[DD-PBE0 on HSE06 geometries] monoclinic ZrO2 (#14), C_O–C_O complex, charge +1, spin 1/2, on the O site with 3 Zr at a mean 2.09 Å and the O site with 3 Zr at a mean 2.09 Å, about C1 symmetry, nucleus: Zr with 5 O at 2.09 to 2.20 Å and 2 C at 2.24 to 2.33 Å, 2.33 Å from the atom with the most spin (remark: hardly checked against measurements for such a metal; much of the isotropic part may be the PAW potential's error; the isotropic part is numerically unsure by about 3 MHz; the orbital term is left out, and may be large; the isotropic part lacks core polarization): isotropic component of the ⁹¹Zr hyperfine tensor = 32.7 MHz
[r²SCAN on HSE06 geometries] HfZrO4 (Pc), Al on Zr's site next to N on O's site, polar orthorhombic phase, Hf and Zr in alternate (001) planes, charge +1, spin 1/2, on the O site with 1 Hf and 2 Zr at a mean 2.11 Å, about C1 symmetry, nucleus: Zr with 7 O at 2.09 to 2.31 Å, 3.13 Å from the atom with the most spin (remark: the isotropic part is numerically unsure by about 3 MHz; the isotropic part lacks core polarization; in a test radical the isotropic part was over 25% off the all-electron value): isotropic component of the ⁹¹Zr hyperfine tensor = -15.5 MHz
[PBEsol on HSE06 geometries] quartz (SiO2) (#154), P_Si–Zr_Si complex, charge 0, spin 1/2, about C1 symmetry, nucleus: Zr with 5 O at 1.92 to 2.76 Å, part of the defect, 3.15 Å from the atom with the most spin (remark: this charge is never the stable one; the isotropic part is numerically unsure by about 3 MHz; the isotropic part lacks core polarization): isotropic component of the ⁹¹Zr hyperfine tensor = -4.13 MHz
[DD-PBE0 on HSE06 geometries] wurtzite AlN (P63mc), Ca on Al's site next to Zr on Al's site, charge -1, spin 1/2, about Cs symmetry, nucleus: Zr with 5 N at 2.07 to 2.73 Å, part of the defect and with the most spin (remark: hardly checked against measurements for such a metal; much of the isotropic part may be the PAW potential's error; the isotropic part is numerically unsure by about 3 MHz; the orbital term is left out, and may be large; the isotropic part lacks core polarization): isotropic component of the ⁹¹Zr hyperfine tensor = 53.9 MHz
[PBEsol on HSE06 geometries] zircon (ZrSiO4), point defect F_O, charge 0, spin 1/2, about Cs symmetry, nucleus: Zr with 7 O at 2.12 to 2.34 Å, with the most spin (remark: hardly checked against measurements for such a metal; this charge is never the stable one; much of the isotropic part may be the PAW potential's error; the isotropic part is numerically unsure by about 3 MHz; the orbital term is left out, and may be large; the isotropic part lacks core polarization): isotropic component of the ⁹¹Zr hyperfine tensor = 69.5 MHz
[hybrid DFT (HSE06)] cubic Y2O3 (#206), F_O–Zr_Y complex, charge +1, spin 1/2, on the Y site with 6 O at a mean 2.28 Å, about C1 symmetry, nucleus: Zr with 5 O at 2.06 to 2.25 Å, part of the defect and with the most spin (remark: hardly checked against measurements for such a metal; much of the isotropic part may be the PAW potential's error; the isotropic part is numerically unsure by about 3 MHz; the orbital term is left out, and may be large; the isotropic part lacks core polarization): isotropic component of the ⁹¹Zr hyperfine tensor = -199 MHz
[r²SCAN on HSE06 geometries] zinc-blende GaP (F-43m), Zr on Ga's site, charge -1, spin 1, about Td symmetry, nucleus: Zr with 4 P at 2.51 to 2.52 Å, part of the defect and with the most spin (remark: hardly checked against measurements for such a metal; much of the isotropic part may be the PAW potential's error; the isotropic part is numerically unsure by about 3 MHz; the orbital term is left out, and may be large; the isotropic part lacks core polarization; in a test radical the isotropic part was over 25% off the all-electron value): isotropic component of the ⁹¹Zr hyperfine tensor = 12.0 MHz
[DD-PBE0 on HSE06 geometries] sapphire (Al2O3), F_O–Zr_Al complex, charge -1, spin 1/2, about C1 symmetry, nucleus: Zr with 5 O at 2.06 to 2.37 Å and 1 F at 2.11 Å, part of the defect and with the most spin (remark: hardly checked against measurements for such a metal; much of the isotropic part may be the PAW potential's error; the isotropic part is numerically unsure by about 3 MHz; the orbital term is left out, and may be large; the isotropic part lacks core polarization): isotropic component of the ⁹¹Zr hyperfine tensor = 67.3 MHz
[r²SCAN on HSE06 geometries] bixbyite In2O3 (#206), Zr_In–Vac_In complex, charge -1, spin 1/2, on the In site with 6 O at a mean 2.18 Å and the In site with 6 O at a mean 2.19 Å, about C1 symmetry, nucleus: Zr with 6 O at 1.97 to 2.26 Å, part of the defect, 5.37 Å from the atom with the most spin (remark: this charge is never the stable one; the isotropic part is numerically unsure by about 3 MHz; the isotropic part lacks core polarization; in a test radical the isotropic part was over 25% off the all-electron value): isotropic component of the ⁹¹Zr hyperfine tensor = 0.04 MHz
[hybrid DFT (HSE06)] β-Ga2O3 (#12), Zn_Ga–Zr_Ga complex, charge +1, spin 1/2, on the Ga site with 4 O at a mean 1.84 Å and the Ga site with 6 O at a mean 2.00 Å, about C1 symmetry, nucleus: Zr with 6 O at 1.97 to 2.21 Å, part of the defect, 4.67 Å from the atom with the most spin (remark: the isotropic part is numerically unsure by about 3 MHz; the isotropic part lacks core polarization): isotropic component of the ⁹¹Zr hyperfine tensor = 0.03 MHz